Simulation summary

Crystal; Space group; System; Functional; M_tot per cell [μ_B]; Maximum local spin moment [μ_B]
tribarium tungstate; C2/m; Rb(Ba) defect (5-fold site), substituted fraction x = 1/12; DFT (r2SCAN); 0.994; 0.121
Mn2Cl2BrI; Cm; neutral Va(Cl) defect (site 2 of 2), 24-atom supercell; DD-RSH-CAM; 1; 4.717
selenium monosulfide; P212121; Cl(Se) defect (site 2 of 2), substituted fraction x = 1/16; vdW-DF2; 0.999; 0.291
scandium orthoaluminate perovskite; Pnma; Fe(Al) defect, substituted fraction x = 1/8; DFT-PBEsol; 5; 3.854